formula  space group  system  functional  result
AlGaSSe2(0 1 0)  Cc  t_film = 17.2 Å  PBEsol+D3(BJ)  ionization energy 5.73 eV
LiAuH2  R-3m  (11-20) surface, 7.8 Å film  HSE06+BSE  binding energy of the lowest direct exciton 0.671 eV; energy of the lowest bright exciton 1.520 eV